DFT results

- orthorhombic CuPS (space group Pnma): r²SCAN lattice parameter a 11.08 Å, unit-cell parameter b 3.547 Å, lattice parameter c 5.282 Å
- monoclinic AgCuAu$_2$S$_8$ (space group P2): TASK reciprocal of the direction-averaged inverse hole effective mass 0.755 m0
- TiSi2 (space group P3212), Pd substituting for Si, 1 in 18: GGA-PBEsol electronic density of states near the Fermi level (within about 0.4 eV) 0.512 states/eV per atom
- trigonal Ga$_6$SbAs$_5$ (space group P31m), Cd$_\text{Ga}$ (site 2 of 3), 1/18 substitution: LDA (remark: doubtful: it includes the strain energy of another functional's geometry) substitution energy 0.80 eV
- (10-10) hexagonal AgAu$_5$ surface (space group P-62m), film 17.2 angstroms in thickness: HSE06 E$_{vac}$ − E$_F$ 4.89 eV
- (1 0 0) tetragonal NiLaAs$_2$ surface (space group P4/nmm), film 5.9 angstroms in thickness: r²SCAN avg. NN distance r$_{NN}$ 2.597 Å, height difference between the highest and lowest nuclei in the film 4.175 Å, minimum distance between any two atoms 2.257 Å
- TiIr3O8 (space group R-3), N substituting for O (next to 3 Ir), 1 in 16: r²SCAN substitution energy 1.93 eV
- cubic perovskite strontium ferrate(IV), Co$_\text{Fe}$, 1/8 substitution: GGA-PBEsol (remark: doubtful) net magnetic moment of the simulation cell (spin only) 26.2 Bohr magnetons